Calculated properties

formula & space group & system & experiment & method & remark & result \\
\hline
Pb2ZrSnO6 & Amm2 & - & - & DFT-r2SCAN & - & mh* (harmonic average over directions) 0.663 m0 \\
In2O3 & Pbcn & +4.5% shear strain between [010] and [100] & - & DFT-PBE & doubtful & mh* (harmonic average over directions) 2.388 m0 \\
KLaSn2O6 & P4/mmm, No. 123 & +1% strain applied along the [001] axis & - & DFT-PBEsol & doubtful & mh* (harmonic average over directions) 1.993 m0 \\
LiZnF3 & Pnma & - & - & DFT (LDA) & doubtful & mh* (harmonic average over directions) 2.165 m0 \\
TiSiC2 & P6_3mc, No. 186 & - & - & DFT (LDA) & - & mh* (harmonic average over directions) 0.616 m0 \\
ZrSiC2 & P6_3mc, No. 186 & -1.5% strain applied along the [0001] axis & - & DFT-r2SCAN & - & mh* (harmonic average over directions) 0.768 m0; strain energy per atom 2.996 meV/atom; uniaxial stress σ (positive in tension) -4.798 GPa \\
Li2InScO4 & P-3m1, No. 164 & - & - & DFT-PBE & doubtful & mh* (harmonic average over directions) 1.523 m0 \\
Al4PAs3 & Pmm2, No. 25 & ε_biax = +3% in the (001) plane, all other strains zero & - & r2SCAN+D3(BJ) & - & mh* (harmonic average over directions) 0.290 m0; strain energy per atom 21.37 meV/atom; average of the two in-plane principal stresses (tension taken as positive) 4.914 GPa \\
InGa2AlS6 & R3 & - & - & DFT-PBEsol & - & mh* (harmonic average over directions) 0.613 m0 \\
Mo3WS8 & Imm2, No. 44 & +1.5% [100] uniaxial strain, lateral dimensions fixed & - & DFT (LDA) & - & mh* (harmonic average over directions) 0.642 m0; strain energy per atom 2.909 meV/atom; uniaxial stress σ (positive in tension) 3.565 GPa \\
27R-SiC & R3m & +1.2% biaxial strain in the (0001) plane & SiC (6H, P63mc): hole mass = 1 m_e (p-type, Hall measurements) & GFN1-xTB (tight binding) & - & mh* (harmonic average over directions) 0.743 m0 \\
InGa3Se4 & Cm, No. 8 & - & - & PBE+D3 & - & mh* (harmonic average over directions) 0.180 m0 \\
cesium sodium yttrium chloride (Cs2NaYCl6) & Fm-3m, No. 225 & - & - & revPBE & doubtful & mh* (harmonic average over directions) 1.893 m0 \\
ZrHfSi2O8 & Imm2, No. 44 & - & - & DFT-PBEsol & - & mh* (harmonic average over directions) 1.749 m0 \\
CSi3O8 & Cmmm & - & - & DFT-PBEsol & - & mh* (harmonic average over directions) 1.345 m0 \\
Sc3Al2N5 & Immm, No. 71 & +1% (001) biaxial strain & - & DFT-PBEsol & - & mh* (harmonic average over directions) 0.390 m0; strain energy per atom 3.113 meV/atom; average of the two in-plane principal stresses (tension taken as positive) 5.004 GPa \\